[r2SCAN+rVV10] Ac4TeSeS4 [P2/m]: volume per atom = 31.9 Å³/atom